DFT results

Formula, Space group, Functional, Remark, Energy of mixing from ScZrFeGe2 and ScZrFeSi2 in the C2/m structure [meV/atom]
Sc2Zr2Fe2Si3Ge, Cm, DFT (LDA), doubtful: it includes the strain energy of another functional's geometry, 16.93